Calculated properties

1. AuTa<sub>3</sub> (P4/mmm): r2SCAN stiffness matrix element C13 171.1 GPa, stiffness matrix element C33 256.6 GPa, stiffness matrix element C44 71.59 GPa, ν<sub>H</sub> 0.366, isotropic aggregate V<sub>P</sub> 4.091 km/s, transverse sound velocity v<sub>t</sub> of the polycrystalline aggregate 1.878 km/s
2. NaCsSe (P-6m2): PBEsol stiffness matrix element C13 6.52 GPa, stiffness matrix element C33 26.48 GPa, stiffness matrix element C44 7.06 GPa, ν<sub>H</sub> 0.284, isotropic aggregate V<sub>P</sub> 2.844 km/s, transverse sound velocity v<sub>t</sub> of the polycrystalline aggregate 1.561 km/s
3. Ag<sub>2</sub>AuPt (P4mm): PBEsol stiffness matrix element C13 146.8 GPa, stiffness matrix element C33 194.2 GPa, stiffness matrix element C44 58.73 GPa, Drude plasma energy ħω_p averaged over directions 7.063 eV, basal-plane Drude plasma energy ħω_p 7.338 eV, Drude plasma energy ħω_p along the c axis 6.477 eV
4. In<sub>2</sub>AuTi (P4/mmm): HSE06 stiffness matrix element C13 83.82 GPa, stiffness matrix element C33 163.1 GPa, stiffness matrix element C44 48.05 GPa, ν<sub>H</sub> 0.326, isotropic aggregate V<sub>P</sub> 4.008 km/s, transverse sound velocity v<sub>t</sub> of the polycrystalline aggregate 2.038 km/s
5. Pd<sub>8</sub>Co (I4/mmm): PBEsol stiffness matrix element C13 176.3 GPa, stiffness matrix element C33 257.8 GPa, stiffness matrix element C44 103.2 GPa, maximum atom-resolved spin moment 2.227 μB, ν<sub>H</sub> 0.345, isotropic aggregate V<sub>P</sub> 5.028 km/s
6. PbAl<sub>2</sub>Br<sub>6</sub> (R3): rVV10 stiffness matrix element C13 6.12 GPa, stiffness matrix element C33 23.26 GPa, stiffness matrix element C44 4.56 GPa, ν<sub>H</sub> 0.301
7. ordered Cd<sub>0.2</sub>Mg<sub>0.8</sub>S<sub>0.4</sub>Se<sub>0.6</sub> (R3m): PBEsol stiffness matrix element C13 35.76 GPa, stiffness matrix element C33 84.00 GPa, stiffness matrix element C44 13.70 GPa, ν<sub>H</sub> 0.360, isotropic aggregate V<sub>P</sub> 4.657 km/s, transverse sound velocity v<sub>t</sub> of the polycrystalline aggregate 2.180 km/s
8. In2GaAl2N5 (I-4m2): PBEsol stiffness matrix element C13 140.0 GPa, stiffness matrix element C33 224.6 GPa, stiffness matrix element C44 114.4 GPa, ν<sub>H</sub> 0.293, Vickers hardness H<sub>V</sub> from an empirical formula 12.33 GPa, isotropic aggregate V<sub>P</sub> 7.034 km/s
9. ordered Na<sub>0.5</sub>Li<sub>0.5</sub>BeP (P-3m1): PBEsol stiffness matrix element C13 15.57 GPa, stiffness matrix element C33 52.81 GPa, stiffness matrix element C44 24.78 GPa, ν<sub>H</sub> 0.191, isotropic aggregate V<sub>P</sub> 7.471 km/s, transverse sound velocity v<sub>t</sub> of the polycrystalline aggregate 4.618 km/s
10. ZrSc<sub>2</sub>MgN<sub>4</sub> (I-42m): PBEsol stiffness matrix element C13 123.0 GPa, stiffness matrix element C33 177.1 GPa, stiffness matrix element C44 70.37 GPa, ν<sub>H</sub> 0.351, isotropic aggregate V<sub>P</sub> 7.217 km/s, transverse sound velocity v<sub>t</sub> of the polycrystalline aggregate 3.455 km/s
11. SnZrHfS<sub>6</sub> (P312): HSE06+D3(BJ) stiffness matrix element C13 13.27 GPa, stiffness matrix element C33 47.64 GPa, stiffness matrix element C44 12.90 GPa, ν<sub>H</sub> 0.242
12. Cu<sub>3</sub>MoTi<sub>4</sub> (P4/mmm): PBEsol stiffness matrix element C13 120.0 GPa, stiffness matrix element C33 179.3 GPa, stiffness matrix element C44 50.27 GPa, maximum atom-resolved spin moment 0.564 μB, ν<sub>H</sub> 0.362, isotropic aggregate V<sub>P</sub> 5.498 km/s
13. Nb2MoPd (P4/mmm): HISS stiffness matrix element C13 158.9 GPa, stiffness matrix element C33 293.8 GPa, stiffness matrix element C44 63.59 GPa, ν<sub>H</sub> 0.368, isotropic aggregate V<sub>P</sub> 5.566 km/s, transverse sound velocity v<sub>t</sub> of the polycrystalline aggregate 2.542 km/s
14. Fe4Cu5 (I4/mmm): r2SCAN stiffness matrix element C13 147.2 GPa, stiffness matrix element C33 162.8 GPa, stiffness matrix element C44 96.94 GPa, maximum atom-resolved spin moment 2.899 μB, ν<sub>H</sub> 0.362, isotropic aggregate V<sub>P</sub> 5.070 km/s
15. CuPtBa<sub>2</sub> (R3m): PBEsol stiffness matrix element C13 6.58 GPa, stiffness matrix element C33 21.46 GPa, stiffness matrix element C44 2.64 GPa, Drude plasma energy ħω_p averaged over directions 3.229 eV, basal-plane Drude plasma energy ħω_p 3.285 eV, Drude plasma energy ħω_p along the c axis 3.115 eV
16. ordered GaP<sub>0.25</sub>As<sub>0.5</sub>Sb<sub>0.25</sub> (P-4m2): LDA stiffness matrix element C13 54.25 GPa, stiffness matrix element C33 112.5 GPa, stiffness matrix element C44 52.73 GPa, ν<sub>H</sub> 0.260, Vickers hardness H<sub>V</sub> from an empirical formula 6.409 GPa, isotropic aggregate V<sub>P</sub> 4.987 km/s
17. In<sub>2</sub>Zn<sub>2</sub>MgO<sub>6</sub> (R3m): PBEsol stiffness matrix element C13 89.26 GPa, stiffness matrix element C33 190.8 GPa, stiffness matrix element C44 47.38 GPa, ν<sub>H</sub> 0.350, isotropic aggregate V<sub>P</sub> 5.920 km/s, transverse sound velocity v<sub>t</sub> of the polycrystalline aggregate 2.841 km/s
18. AgCuCdSiS4 (I-4): HSE06 stiffness matrix element C13 54.97 GPa, stiffness matrix element C33 80.44 GPa, stiffness matrix element C44 31.54 GPa, ν<sub>H</sub> 0.338, isotropic aggregate V<sub>P</sub> 4.770 km/s, transverse sound velocity v<sub>t</sub> of the polycrystalline aggregate 2.358 km/s
19. ordered Ga<sub>0.8</sub>Al<sub>0.2</sub>Sb (I-4): PBEsol stiffness matrix element C13 37.89 GPa, stiffness matrix element C33 81.46 GPa, stiffness matrix element C44 39.12 GPa, ν<sub>H</sub> 0.253, Vickers hardness H<sub>V</sub> from an empirical formula 4.669 GPa, isotropic aggregate V<sub>P</sub> 4.202 km/s
20. GaNiMg (I4mm): HISS stiffness matrix element C13 56.54 GPa, stiffness matrix element C33 111.9 GPa, stiffness matrix element C44 75.55 GPa, ν<sub>H</sub> 0.231, isotropic aggregate V<sub>P</sub> 5.215 km/s, transverse sound velocity v<sub>t</sub> of the polycrystalline aggregate 3.083 km/s
21. Ag2Co5 (I4/mmm): r2SCAN (remark: doubtful: it relaxed to a cell whose proportions differ from the given one's by over 8%) stiffness matrix element C13 134.6 GPa, stiffness matrix element C33 184.1 GPa, stiffness matrix element C44 81.73 GPa, maximum atom-resolved spin moment 2.079 μB, ν<sub>H</sub> 0.322, isotropic aggregate V<sub>P</sub> 4.981 km/s
22. YSi<sub>2</sub>NbO<sub>8</sub> (I-4m2): r2SCAN stiffness matrix element C13 137.3 GPa, stiffness matrix element C33 484.7 GPa, stiffness matrix element C44 95.34 GPa, ν<sub>H</sub> 0.298, isotropic aggregate V<sub>P</sub> 8.688 km/s, transverse sound velocity v<sub>t</sub> of the polycrystalline aggregate 4.658 km/s
23. GaAsSiS (P3m1): rev-vdW-DF2 stiffness matrix element C13 14.12 GPa, stiffness matrix element C33 28.38 GPa, stiffness matrix element C44 10.27 GPa, ν<sub>H</sub> 0.236
24. Ga<sub>2</sub>NiRh<sub>3</sub> (P-3m1): HISS stiffness matrix element C13 137.8 GPa, stiffness matrix element C33 386.8 GPa, stiffness matrix element C44 99.98 GPa, maximum atom-resolved spin moment 1.483 μB, ν<sub>H</sub> 0.287, isotropic aggregate V<sub>P</sub> 5.828 km/s
25. OsBeSi (I4mm): N12 stiffness matrix element C13 119.8 GPa, stiffness matrix element C33 579.2 GPa, stiffness matrix element C44 228.4 GPa, ν<sub>H</sub> 0.189, isotropic aggregate V<sub>P</sub> 6.884 km/s, transverse sound velocity v<sub>t</sub> of the polycrystalline aggregate 4.261 km/s
26. ZnCu<sub>2</sub>Br<sub>4</sub> (P-42m): PBEsol stiffness matrix element C13 24.68 GPa, stiffness matrix element C33 38.19 GPa, stiffness matrix element C44 18.69 GPa, ν<sub>H</sub> 0.314, isotropic aggregate V<sub>P</sub> 2.971 km/s, transverse sound velocity v<sub>t</sub> of the polycrystalline aggregate 1.546 km/s
27. SnInZnBa (R3m): PBEsol stiffness matrix element C13 27.47 GPa, stiffness matrix element C33 46.18 GPa, stiffness matrix element C44 27.31 GPa, Drude plasma energy ħω_p averaged over directions 3.643 eV, basal-plane Drude plasma energy ħω_p 3.859 eV, Drude plasma energy ħω_p along the c axis 3.168 eV
28. Al<sub>2</sub>B<sub>2</sub>P<sub>3</sub>Sb (R3m): PBEsol stiffness matrix element C13 48.87 GPa, stiffness matrix element C33 236.2 GPa, stiffness matrix element C44 48.61 GPa, ν<sub>H</sub> 0.247, Vickers hardness H<sub>V</sub> from an empirical formula 9.099 GPa, isotropic aggregate V<sub>P</sub> 7.228 km/s
29. CuRb<sub>5</sub>SbAs (R3m): rev-vdW-DF2 stiffness matrix element C13 4.22 GPa, stiffness matrix element C33 40.02 GPa, stiffness matrix element C44 1.85 GPa, ν<sub>H</sub> 0.350
30. AlPd<sub>2</sub>La (R-3m): HSE06 stiffness matrix element C13 62.65 GPa, stiffness matrix element C33 111.6 GPa, stiffness matrix element C44 24.23 GPa, ν<sub>H</sub> 0.347, isotropic aggregate V<sub>P</sub> 4.114 km/s, transverse sound velocity v<sub>t</sub> of the polycrystalline aggregate 1.990 km/s
31. VZr<sub>2</sub>C<sub>2</sub>N (I4/mmm): PBEsol stiffness matrix element C13 107.7 GPa, stiffness matrix element C33 593.8 GPa, stiffness matrix element C44 161.9 GPa, maximum atom-resolved spin moment 0.173 μB, Drude plasma energy ħω_p averaged over directions 4.901 eV, basal-plane Drude plasma energy ħω_p 4.490 eV
32. ZnIr<sub>2</sub>Mo (P4/mmm): HSE06 stiffness matrix element C13 194.8 GPa, stiffness matrix element C33 343.9 GPa, stiffness matrix element C44 172.7 GPa, ν<sub>H</sub> 0.267, isotropic aggregate V<sub>P</sub> 5.377 km/s, transverse sound velocity v<sub>t</sub> of the polycrystalline aggregate 3.032 km/s